harmonic transition-state theory on RPBE//rev-vdW-DF2 predicts that CH3CH(CH2)CH3 transfer from adsorbed Al(CH3CH(CH2)CH3)2Cl to the Al-terminated Al3Ta(110) surface to leave adsorbed Al(CH3CH(CH2)CH3)Cl has a log10 of the backward rate constant in s⁻¹ (300 °C, per site at unit coverages) of 9.5 and a log10 of the reaction probability per collision from the gas (300 °C) of -5.1.